First-principles data

## As1 La2 Pd1 (Cmcm), Va_As (q = 0), supercell of 32 atoms
DFT (r2SCAN) results
electronic density of states near the Fermi level (within about 0.4 eV): 0.704 states/eV per atom

## Al9 Fe1 Mg3 Si5 (P31m), Bi_Si (site 2 of 2), site fraction 1/15
DFT-LDA results
electronic density of states near the Fermi level (within about 0.4 eV): 0.271 states/eV per atom

## C2 Ga2 Mo3 V1 (P3m1), C_Ga (q = 0) (next to 6 Ga and 6 Mo), supercell of 32 atoms
r²SCAN+D3(BJ)+SOC results
electronic density of states near the Fermi level (within about 0.4 eV): 0.533 states/eV per atom

## Al4 Au8 Ca1 (C2/m), Va_Al (q = 0), supercell of 26 atoms
hybrid DFT (HSE06) results
electronic density of states near the Fermi level (within about 0.4 eV): 0.295 states/eV per atom

## β-Mn-type Mo3Al2C, Na_Mo, site fraction 1/12
HSEsol results
electronic density of states near the Fermi level (within about 0.4 eV): 0.357 states/eV per atom

## Bi1 Cu2 O4 (C2/c), Pb_Bi, site fraction 1/4
rev-vdW-DF2 results
electronic density of states near the Fermi level (within about 0.4 eV): 0.454 states/eV per atom
total magnetization of the cell: 0.002 μB
max. atomic spin moment ms: 0.000 μB

## TiIrGe (P-62c)
hybrid DFT (HSE06) results
electronic density of states near the Fermi level (within about 0.4 eV): 0.235 states/eV per atom

## Al1 Sr1 (Cmcm), Va_Al (q = 0) (4-fold site), supercell of 32 atoms
rMS-RPBEl results
electronic density of states near the Fermi level (within about 0.4 eV): 0.667 states/eV per atom

## Al11 La1 Rh1 (P-1), La_Al (q = 0) (next to 12 Al, 1 La and 1 Rh), supercell of 26 atoms
DFT (PBEsol) results
electronic density of states near the Fermi level (within about 0.4 eV): 0.434 states/eV per atom

## Ca5 In1 (P4/mmm)
DFT-LDA results
electronic density of states near the Fermi level (within about 0.4 eV): 0.992 states/eV per atom

## Co1 Ni9 Pd2 (P4/mmm), Va_Pd (q = 0), supercell of 48 atoms
DFT (PBEsol) results
electronic density of states near the Fermi level (within about 0.4 eV): 1.431 states/eV per atom
DOS spin polarization near EF: -64.58 %
total magnetization of the cell: 32.71 μB
max. atomic spin moment ms: 1.858 μB

## Ba2 Cu1 O3 (Immm), Bi_Cu, site fraction 1/5
HISS results
remark: doubtful: the average over energy may be far from the value at the Fermi level itself, and can even change the other way
electronic density of states near the Fermi level (within about 0.4 eV): 0.093 states/eV per atom

## TiCuAl4 (I4/mmm), Ge substituting for Al, 25% Ge
DFT (r2SCAN) results
electronic density of states near the Fermi level (within about 0.4 eV): 0.466 states/eV per atom

## S4 Sn1 V1 (Imma), Va_Sn (q = 0), supercell of 36 atoms
DFT (PBEsol) results
electronic density of states near the Fermi level (within about 0.4 eV): 0.476 states/eV per atom
DOS spin polarization near EF: 15.38 %
total magnetization of the cell: 1.308 μB
max. atomic spin moment ms: 0.591 μB

## ScTi2Al4 (I4/mmm)
hybrid DFT (HSE06) results
electronic density of states near the Fermi level (within about 0.4 eV): 0.622 states/eV per atom

## ordered Co2Si0.75Ge0.25 (Pm)
hybrid DFT (HSE06) results
remark: doubtful: the cells may be in different spin or electronic states, so their differences needn't come from the stated change
electronic density of states near the Fermi level (within about 0.4 eV): 0.233 states/eV per atom
DOS spin polarization near EF: 6.46 %
max. atomic spin moment ms: 1.600 μB

## Ga12 Pd1 Y4 (Im-3m), Va_Y (q = 0), supercell of 34 atoms
DFT (PBEsol) results
electronic density of states near the Fermi level (within about 0.4 eV): 0.332 states/eV per atom

## V4Cr3Ru (Pmmm)
PBEsol+SOC results
electronic density of states near the Fermi level (within about 0.4 eV): 0.685 states/eV per atom

## Cu1 Ge2 Mn1 Y1 (I-4m2)
DFT (r2SCAN) results
electronic density of states near the Fermi level (within about 0.4 eV): 0.376 states/eV per atom
DOS spin polarization near EF: -33.79 %
max. atomic spin moment ms: 3.647 μB

## Ag1 In4 Zr5 (P4/mmm), Ge_In (site 1 of 2), site fraction 1/16
SOGGA11 results
electronic density of states near the Fermi level (within about 0.4 eV): 0.676 states/eV per atom

## As1 Sn4 Te7 (P-3m1)
rVV10 results
electronic density of states near the Fermi level (within about 0.4 eV): 0.500 states/eV per atom

## Nb1 Ru2 Ta3 W2 (Pmm2), Va_Ru (q = 0), supercell of 32 atoms
DFT (r2SCAN) results
electronic density of states near the Fermi level (within about 0.4 eV): 0.487 states/eV per atom

## Au1 Pd3 Sb6 Sn2 (R-3)
hybrid DFT (HSE06) results
electronic density of states near the Fermi level (within about 0.4 eV): 0.374 states/eV per atom

## Al1 V7 (Cmmm)
DFT (r2SCAN) results
electronic density of states near the Fermi level (within about 0.4 eV): 1.175 states/eV per atom